{"formula": "Ti2CN", "sg": "I41/amd", "case": "Sb on N's site, an ordered alloy", "xc": "r2SCAN", "Bader charge on Sb [e]": -0.72, "local magnetic moment on Sb [μB]": 0, "relaxation volume ΔV_rel [Å3]": 22.2, "shortest Sb-Ti interatomic distance [Å]": 2.42, "shortest Sb-C interatomic distance [Å]": 3.05, "shortest Sb-N interatomic distance [Å]": 3.07}
{"formula": "Mo2C", "sg": "Pbcn", "case": "Sb on Mo's site", "xc": "r2SCAN", "Bader charge on Sb [e]": 0.50, "local magnetic moment on Sb [μB]": 0, "relaxation volume ΔV_rel [Å3]": 5.1, "shortest Sb-C interatomic distance [Å]": 2.28, "shortest Sb-Mo interatomic distance [Å]": 2.78}